According to DFT-LDA, fcc Pd has a mass density of 12.49 g/cm^3, an average distance from each atom to its closest neighbor of 2.715 Å, a lattice parameter along the a axis of 3.840 Å and a mean distance between the palladium site and the 12 closest atoms of 2.715 Å. When it is measured, the density is 12.02 g/cm³ (cubic, 293 K) and a = 3.889 Å (ccp). According to DFT (PBEsol), rhombohedral InGaN2 in R-3m, no. 166 has a mass density of 8.035 g/cm^3, an average distance from each atom to its closest neighbor of 2.189 Å, a lattice parameter along the a axis of 3.138 Å, a lattice parameter c of 15.45 Å and a mean distance between the indium site and the 6 closest atoms of 2.296 Å.